Simulation summary

Calculations on Pb₂HgI₆ (P3m1) with rev-vdW-DF2 yield a m_h* (harmonic average over directions) of 0.904 m_e. With HSE06@PBE, we obtain for InNbO4 (Cmmm) (-1% biaxial strain in the (001) plane) a calculated energy band gap of 4.1 eV. Calculations on Mg₂GeO₄ (Fd3̄m) with DFT-PBE yield a m_h* (harmonic average over directions) of 0.949 m_e. With DFT-r2SCAN, we obtain for La₂MnTiO₆ (Fm3̄m) a net magnetization of 0.5 μB per atom.